We ran r2SCAN on Ru substituting for W at the coincidence interface of tetragonal WSi2(110) with N-terminated TiN(111) (one solute atom per 0.71 nm², matched at 4:9 surface cells, rotated by 0.2°, TiN strained by 1.2% and 0.4%) (remark: not checked against measurements; an idealized interface, with no sites tried inside the TiN) and found that its E_seg at the most stable segregation site, relative to a substitutional site in bulk WSi2 (negative if bound) is -1.49 eV.